Computed values

## RuCo (Pm-3m)
SevenNet-l3i5 (machine-learned potential) results
ΔHf: 0.17 eV atom⁻¹